Within r2SCAN+SOC, LaMn₂Ni₃ (space group P6/mmm, no. 191) is found to have a magnetic anisotropy ΔE of -0.097 meV per magnetic atom. Cr₃Rh (space group Pm3̄n, no. 223) was studied in r2SCAN+SOC, where its magnetic anisotropy ΔE equals -0.25 meV per magnetic atom. Hf₄Mn₂In₅ (space group P2/m, no. 10) was studied in r2SCAN+SOC, where its magnetic anisotropy ΔE equals 0.085 meV per magnetic atom. Cd₃MnCl₈ (space group R3̄m, no. 166) was studied in r2SCAN+SOC, where its magnetic anisotropy ΔE equals 0.0010 meV per magnetic atom. Sc4FeIr3 (space group I4/mmm) was studied in r2SCAN+SOC, where its magnetic anisotropy ΔE equals 1.1 meV per magnetic atom. SrCoAs2 (space group Cmcm) was studied in r2SCAN+SOC, where its magnetic anisotropy ΔE equals 0.12 meV per magnetic atom. Fe₂CoPt₃ (space group Cmmm, no. 65) was studied in r2SCAN+SOC, where its magnetic anisotropy ΔE equals 1.6 meV per magnetic atom. Within r2SCAN+SOC, YMnCo (space group Imma) is found to have a magnetic anisotropy ΔE of 0.15 meV per magnetic atom and an anisotropy field of 2.6 T.